DFT results

## NiCu4 [I4/mmm]
PET-OMat-S (machine-learned potential) results
remark: without LO-TO splitting
highest zone-center phonon frequency: 265 cm⁻¹

## Hf8C2N3 [C2/m], V_N^{×} (site 1 of 2), 26-atom simulation cell, with respect to the elemental phases
optPBE-vdW results
remark: doubtful: it includes the strain energy of another functional's geometry
formation energy: 3.6 eV

## AlGaBi2S4 (aluminum gallium bismuth sulfide) [C2/m]
HSE06 results
calculated band gap: 0.0 eV

## FeCo2 intermetallic [R3m], Mn_Co (16-fold site), sublattice concentration 1/16
r2SCAN results
density of states within about 0.4 eV of the Fermi level: 0.757 states/eV per atom
spin polarisation near the Fermi level: -66.15 %
net spin moment of the cell: 53.48 μB
largest spin moment on one atom: 3.735 μB

## LaYbH2O4 [Pm]
mBEEF results
remark: doubtful: the cell and its end members may not have kept one structure
energy of mixing from YbHO2 and LaHO2 in the P21/m structure: 31.08 meV/atom

## LaYRhCu intermetallic [F-43m]
PBEsol results
volume: 21 Å³ per atom

## HfZn3AlGa2 intermetallic [C2/m]
r2SCAN results
volume: 18 Å³ per atom

## BaCa6Mg2 intermetallic [P4/mmm], V_Ca^{×} (site 3 of 3), 36-atom simulation cell, with respect to the elemental phases
optPBE-vdW results
remark: doubtful: it includes the strain energy of another functional's geometry
formation energy: 1.1 eV